| compound | space group | case | functional | remark | result |
|---|---|---|---|---|---|
| PbTlBr3 | No. 63 | chlorine on the bromine site (2-fold site), 1 in 18 | HSE | - | calculated maximum bandgap in the neighbourhood of the Fermi energy 3.307 eV; calculated electronic gap between occupied and empty levels 3.307 eV |
| PdYAs(100) surface | No. 62 | 3.5 Å film | r²SCAN | - | mean nearest-neighbour distance 2.587 Å; slab thickness between the outermost nuclei 2.434 Å; shortest interatomic distance d_min 2.518 Å |
| ordered AlAs0.4Sb0.6 | No. 8 | - | HSE | - | calculated maximum bandgap in the neighbourhood of the Fermi energy 1.377 eV; calculated electronic gap between occupied and empty levels 1.377 eV |
| Pb2SSe | I41/amd | (110) surface, 10.6 Å film | HSE | doubtful: it includes the strain energy of another functional's geometry | surface energy σ 0.4 J/m2 |
| Al3PAsSb | No. 1 | zinc on the aluminum site (site 6 of 6), 1 in 24 | r²SCAN | - | length of lattice vector a 4.042 Å; b-axis lattice constant 7.119 Å; c 10.83 Å; ⟨dNN⟩ (dopant site, 4-fold coordination) 2.519 Å; relative variation of the volume per atom -0.395 % |
| NiTi2 | - | thin film exposing the (101) face, about 14 Å thick ({310} on the underlying cubic axes) | DFT-LDA | - | work function Φ 2.8 eV |
| ordered Ba0.5Sr0.5 | No. 227 | - | MACE-MPA-0 (machine-learned potential) | - | mean atomic volume 58 Å³ per atom |
| ordered Ge0.125Si0.875 | No. 166 | magnesium on the silicon site (next to 6 Si), 1 in 28 | GGA-PBEsol | - | energy of substitution 0.2 eV |
| Ga2GeO5 | Pnnm | Re substituting for Ga (6-fold site), 1 in 8 | TM | doubtful: the moment doesn't fit the electron count, so bands are partly filled on this k-mesh | M_tot per cell 2.329 μ_B; maximum atom-resolved spin moment 1.840 μ_B |
| Ag3PSe4 | No. 31 | nickel on the phosphorus site, 1 in 4 | r²SCAN | - | length of lattice vector a 7.904 Å; b-axis lattice constant 7.196 Å; c 6.705 Å; ⟨dNN⟩ (dopant site, 4-fold coordination) 2.281 Å; relative variation of the volume per atom -2.247 % |
| ZnCdMg4O6 | No. 12 | neutral magnesium-site vacancy (site 1 of 2), 24-atom cell | r²SCAN | - | M_tot per cell 2 μ_B; maximum atom-resolved spin moment 0.434 μ_B |
| W3TaS5Se3 | No. 156 | neutral interstitial copper atom, 36-atom cell | r2SCAN+D3(BJ) | - | maximum change in position of a host atom 1.463 Å |
| NiZr8 | No. 139 | - | r²SCAN | - | mean atomic volume 21 Å³ per atom |
| WNbTe4 | No. 8 | two-dimensional structure, 1 layer | vdW-DF2 | - | DOS within ~0.2 eV of EF 0.702 states/eV per atom |
| NiPtMo6 | No. 123 | vanadium on the molybdenum site (next to 8 Mo and 4 Ni), 1 in 24 | r²SCAN | - | energy of substitution -0.1 eV |
| ordered Ta0.0625Nb0.9375 | No. 65 | - | r2SCAN+rVV10 | - | DOS within ~0.4 eV of EF 1.368 states/eV per atom |
| LaYO2Te | I4mm | Sb substituting for Te, 1 in 5 | GGA-PBEsol | doubtful | M_tot per cell 0.284 μ_B; maximum atom-resolved spin moment 0.097 μ_B |
| Ag2Zn8Ga | C2/m | (100) surface, 13.4 Å film | r²SCAN | - | mean nearest-neighbour distance 2.655 Å; slab thickness between the outermost nuclei 12.37 Å; shortest interatomic distance d_min 2.594 Å |
| NiIrO4 | - | thin film exposing the (010) face, about 12 Å thick ({110} on the underlying tetragonal axes), with C for the outermost O | HSE | - | magnetic moment 0.2 μB/atom |
| Ru2MgGe2 | No. 127 | gold on the ruthenium site, 1 in 12 | r²SCAN | - | energy of substitution 1.4 eV |
| Ga5YLa4(101) surface | No. 123 | 14.4 Å film | DFT-LDA | doubtful: it includes the strain energy of another functional's geometry | surface energy σ 1.3 J/m2 |
| Hf2MgS4(001) surface | No. 12 | 16.4 Å film | WC | - | DOS within ~0.2 eV of EF 0.310 states/eV per atom |
| Ga2CuRu(110) surface | No. 123 | 8.8 Å film | SevenNet-l3i5 (machine-learned potential) | - | surface energy σ 1.1 J/m2 |
| RuB | P-6m2 | W substituting for Ru, 1 in 18 | r2SCAN+SOC | - | DOS within ~0.4 eV of EF 0.320 states/eV per atom |